Mn4GeS8 (R-3m), neutral S vacancy (3-fold site), 26-atom cell | BEEF-vdW | electronic density of states near the Fermi level (within about 0.4 eV): 0.538 states/eV per atom | spin polarization near the Fermi level: -4.73 % | M_tot per cell: 28.75 Bohr magnetons | largest local magnetic moment (spin contribution): 4.069 Bohr magnetons
ordered Ga0.8Al0.2Sb (F222) | r²SCAN | cell parameter a: 3.155 Å | b-axis length: 7.709 Å | lattice parameter c: 38.60 Å
LiIn5S4Se4 (P-42m) | HSE06 | cell parameter a: 5.701 Å | lattice parameter c: 11.69 Å | mass per unit volume: 4.480 g/cc | mean nearest-neighbour (NN) spacing: 2.497 Å | mean separation ⟨d⟩ between indium and its 4 closest neighbors: 2.553 Å
(100) ordered Mn2Ga0.5Al2.5 surface (C2/m), 11.8-Å-thick slab | WC | calculated band gap: 0.0 eV
(001) RhAg8 surface (I4/mmm), 4.1-Å-thick slab | HSE06 (remark: doubtful) | electronic density of states near the Fermi level (within about 0.2 eV): 0.377 states/eV per atom
Pd5Cu3 (Cmmm) | HISS | electronic density of states near the Fermi level (within about 0.4 eV): 0.451 states/eV per atom
LaBrI2 (P2_1/m) | PBEsol | calculated min. direct gap: 2.312 eV
LaPd7As2 (I4/mmm) | PBEsol | calculated band gap: 0.0 eV
PdAuCu2Sn2 (Imma) | LDA (remark: doubtful) | electronic density of states near the Fermi level (within about 0.4 eV): 0.358 states/eV per atom
MgY2F8 (C2/m), (001) surface, 4.3 Å film | LDA | EA: 2.5 eV
ZrIrGa5 (P4/mmm), Li on the Ga site (Li_Ga) (12-fold site), substituted fraction x = 1/20 | LDA | electronic density of states near the Fermi level (within about 0.4 eV): 0.350 states/eV per atom
MgCu2GeSe4 (I-42m), neutral Cu on the Mg site (Cu_Mg), simulation box of 32 atoms | HSE06 | calculated widest gap in the density of states around E_F: 1.044 eV | calculated energy gap between occupied and unoccupied states: 0.000 eV